Computed values

protolysis reaction RhCl₃(g) + (CH₃)₃CNH₂(g) → Rh((CH₃)₃CNH)Cl₂(g) + HCl(g) by ωB97X-D3(BJ) (remark: a ground state's spin is unsure) -> activation entropy at 298 K and 1 bar relative to the separated reactants on the singlet surface -185.1 J/(mol K), ΔZPE‡ (singlet, relative to separated reactants) -4.4 kJ mol⁻¹